First-principles data

When a neutral germanium vacancy (V_Ge) (4-fold site) in Ru₃Ge₇ (Im-3m, cubic) (40-atom cell, Ge-rich) is calculated with HSE (remark: doubtful: it includes the strain energy of another functional's geometry), the formation energy E_f is 2.50 eV.

We ran rev-vdW-DF2 on a neutral aluminum vacancy (V_Al) (site 1 of 3) in Ti₂Al₅ (P-1, triclinic) (28-atom cell, Al-rich) (remark: doubtful: it includes the strain energy of another functional's geometry) and found that its formation energy E_f is 1.61 eV.

When neutral interstitial hydrogen (Hᵢ) in ZrTi₃Fe₄ (P4/mmm, tetragonal) (32-atom cell, from the pure elements) is calculated with optPBE-vdW (remark: doubtful: it includes the strain energy of another functional's geometry), the formation energy E_f is 0.26 eV.

When a neutral Si-on-Cu antisite (next to 6 Cu and 6 Si) in Cu3Si2 (R-3m) (35-atom cell, Si-rich) is calculated with LDA (remark: doubtful: it includes the strain energy of another functional's geometry), the formation energy E_f is 1.01 eV.

We ran PBEsol+D3(BJ) on neutral antisite antimony on the arsenic sublattice (Sb_As) (site 3 of 4) in Al₃As₂Sb (Pm, monoclinic) (48-atom cell, from the pure elements) (remark: doubtful: it includes the strain energy of another functional's geometry) and found that its formation energy E_f is 0.52 eV.

We ran OFR2 on a neutral Nb vacancy (next to 8 Nb) in Nb5W (Cmmm) (24-atom cell, W-rich) (remark: doubtful: it includes the strain energy of another functional's geometry) and found that its formation energy E_f is 2.99 eV.

We ran HSE on a neutral copper vacancy (V_Cu) in Pt₂CuAl (Pmmm, orthorhombic) (32-atom cell, from the pure elements) (remark: doubtful: it includes the strain energy of another functional's geometry) and found that its formation energy E_f is 1.15 eV.

We ran GGA-PBEsol on a neutral Ir vacancy in K2IrBr6 (Fm-3m) (36-atom cell, from the pure elements) and found that its formation energy E_f is 4.39 eV.